Calculated properties

* bare In0.5Ga0.5As(110) following chlorine adsorption, 11.0 × 10¹⁴ cm⁻² Cl added, 1.46 nm² cell: r²SCAN+rVV10 (remark: a rebuilt layer, which a real surface needn't reach; from a provisional projection; the alloy is an ordered stand-in) initial-state average ICOHP of the back bonds to As left unbroken, for surface In that gains 1 added Cl neighbours -4.23 eV, mean ICOHP of the intact In–As back bonds after modification, for surface In bonded to 1 added Cl -4.31 eV